Calculated properties

MgFeF6 [R-3, no. 148], +1.6% biaxial strain parallel to (0001)
functional: PBEsol
remark: doubtful: two programs disagree under PBEsol
density of states within about 0.2 eV of the Fermi level: 0.547 states/eV per atom
spin polarisation near the Fermi level: 99.42 %

Rh4NiAu [P4/mmm, no. 123]
functional: r2SCAN-L
density of states within about 0.2 eV of the Fermi level: 1.679 states/eV per atom